Computed values

| Compound | System | Theory | Q_Bader(Lu), mean [e] | Q_Bader(Zr), mean [e] | Q_Bader(O), mean [e] |
|---|---|---|---|---|---|
| antipolar Pbca-ZrO2 with 6.25% of the host cations replaced by lutetium and 1.56% of the oxygen sites left vacant to compensate | polar-phase (001) in-plane lattice, ε∥ = 0%, this phase in its lowest-energy epitaxial orientation, single quasirandom Zr30Lu2O63 supercell | r²SCAN+rVV10 | 2.20 | 2.69 | -1.35 |